r2SCAN+rVV10 gives a 2D sheet of CdI2-type GeI2 [P-3m1, #164] (2-layer) an electron affinity χ of 3.66 eV.